Simulation summary

| crystal | symmetry | case | theory | remark | formation energy [eV/atom] |
|---|---|---|---|---|---|
| Ru₃PtTiSi₅ | P4mm, No. 99 | - | MACE-MPA-0 (machine-learned potential) | - | -0.51 |
| HfTa2Nb2N5 | I4/mmm | - | r²SCAN | - | -1.25 |
| Hf2VN3 | P-3m1 | - | PBE | doubtful | -1.45 |
| Li₄NbO₄ | I4/m, No. 87 | - | PBE | - | -2.14 |
| MgOsO3 | R-3 | - | PBE | - | -1.51 |
| TiMo₃CN₃ | P3m1, No. 156 | - | WC | doubtful: it includes the strain energy of another functional's geometry | -0.65 |
| Ti2NbN3 | C2/m | C2/m order with 50% unlike pairs | LDA | - | -1.94 |
| CoCuSbAs | P3m1, No. 156 | - | PBEsol | - | -0.11 |
| Ti3IrSi4 | Pm | - | PBE | - | -0.63 |
| Ga₄Al₂NAs₅ | P3m1, No. 156 | - | PBEsol | - | -0.22 |
| Pt₄SiPb₃ | Pm, No. 6 | - | WC | doubtful: it includes the strain energy of another functional's geometry | -0.26 |
| LiNbSO | Pmm2, No. 25 | - | PBE | - | -1.51 |